1. strontium lanthanum iron oxide SrLaFeO4 in I4mm, #107: r2SCAN+U net magnetic moment 0.00 μB per atom
2. magnesium zinc nitride Mg2ZnN2 in I4/mmm, #139: r2SCAN net magnetic moment 0.00 μB per atom
3. cesium cobalt iodide Cs3CoI5 in Pnma, #62: r2SCAN+U+rVV10 net magnetic moment 0.00 μB per atom
4. Ti2NbAl in Cmcm: r2SCAN net magnetic moment 0.00 μB per atom
5. intermetallic Sr3Ni4In4 in I-43m, #217: LDA net magnetic moment 0.00 μB per atom
6. Ba2MgSeO6 in Fm-3m, #225: r2SCAN net magnetic moment 0.00 μB per atom
7. Ca2ZrSi4O12 in P2_1/m, #11: r2SCAN net magnetic moment 0.00 μB per atom
8. rubidium magnesium bromide RbMgBr3 in P6_3/mmc, #194: r2SCAN+rVV10 net magnetic moment 0.00 μB per atom
9. 1T-Nb2CS2 in P-3m1, #164: vdW-DF3-opt2 net magnetic moment 0.00 μB per atom
10. sulvanite-type copper vanadium telluride: r2SCAN+rVV10 net magnetic moment 0.00 μB per atom
11. scandium cadmium hydride Sc2CdH2 in I4/mmm, #139: r2SCAN net magnetic moment 0.00 μB per atom
12. AgBiSBr2 in Cmcm, #63: r2SCAN+rVV10 net magnetic moment 0.00 μB per atom
13. Cs3PrSb2O6 in P-3m1, #164: r2SCAN+rVV10 (remark: 4f moments left out) net magnetic moment 0.00 μB per atom
14. strontium peroxide in I4/mmm, #139: r2SCAN net magnetic moment 0.00 μB per atom
15. O3-type sodium chromium disulfide in R-3m, #166: r2SCAN (remark: the magnetic order is undecided) net magnetic moment 0.75 μB per atom
16. corundum-type Mg4Nb2O9: r2SCAN net magnetic moment 0.00 μB per atom
17. MnRh4Ge2 in R-3m: r2SCAN net magnetic moment 0.00 μB per atom
18. BaLaF5 in C2/c: r2SCAN+rVV10 net magnetic moment 0.00 μB per atom
19. beta-iron(II) molybdate: r2SCAN+U+rVV10 net magnetic moment 0.00 μB per atom
20. hafnium gallium nitride Hf4GaN2 in P6_3/mmc, #194: r2SCAN net magnetic moment 0.00 μB per atom
21. titanium mercury carbide Ti5Hg2C3 in R-3m, #166: r2SCAN net magnetic moment 0.00 μB per atom
22. YTh2Si2 in P4/mbm: r2SCAN net magnetic moment 0.00 μB per atom
23. Bi12GeO20 in I23: r2SCAN net magnetic moment 0.00 μB per atom
24. Ag8Se in I4/mmm: r2SCAN net magnetic moment 0.00 μB per atom